Crystal; Space group; System; Method; Remark; Result
Pca2₁ HfO2 with 6.25% Sc on cation sites, compensated by vacancies on 1.56% of O sites; -; (111) film, +3% biaxial strain, one Hf30Sc2O63 SQS; r²SCAN+rVV10; not checked against measurements; "lattice constant a 5.293 Å; lattice constant b 5.080 Å; lattice constant c 5.105 Å"
the gas-phase dissociation InMe(hfac)⁺ → In(hfac)⁺ + CH3; -; hfac: hexafluoroacetylacetonato; ωB97M-V//ωB97X-D3(BJ); not checked against measurements; dissociation energy at 0 K 2.93 eV
rock-salt TaC; Fm-3m; -; RPBE + Boltzmann transport with electron-phonon scattering; "the same calculation in r2SCAN missed its lab check; the phonons aren't converged"; "phonon-limited resistivity at 295 K 18.3 μΩ cm; electron mean free path at 295 K, as ρλ over the phonon-limited resistivity 3.88 nm"
perovskite CaTiO3 with 2 Sc for Ti and 1 O vacancy in 8 formula units; -; lowest arrangement found, stress-free, space group P1, pseudocubic axes a ≤ b ≤ c; PBEsol on r²SCAN+rVV10 geometries; this method missed its lab check; "optical permittivity along a 5.34; optical permittivity along b 5.35; optical permittivity along c 5.09"
an extra In atom in porous organosilicate glass (SiCOH) with two methyl groups to three Si; -; charge +1, mean over cells; r²SCAN; "not checked against measurements; the glass is a bond-switching model"; barrier to migrate 10 Å from its lowest site 0.42 eV
RuSi (ruthenium monosilicide); Pm-3m, cubic; suspended (100)-oriented film, 1.02 nm in thickness,, conduction along [010] at 300 K, 7 layers of atoms, each face ending in silicon; PBEsol + non-self-consistent spin-orbit coupling on rescaled r²SCAN geometries; "not checked against measurements; functionals differ widely on its moments"; "ballistic conductance per width 11.3 G₀/nm; ballistic conductance per cross-sectional area 0.859 ×10¹⁵ S/m²; ratio to the bulk's ballistic conductance per area 1.96; ratio to the bulk's conductivity (at the same constant relaxation time) 0.885"
gaseous ZnHPh; -; name: hydrido(phenyl)zinc; ωB97M-V//ωB97X-D3(BJ); "not checked against measurements; the ion is at best metastable"; "adiabatic electron affinity -0.22 eV; anion vertical detachment energy 0.56 eV"
Al3Sc (scandium trialuminide); Pm-3m, cubic; zirconium substituting for scandium; LAK + defect scattering theory; not checked against measurements; residual resistivity in the dilute limit 1.69 μΩ cm per at.%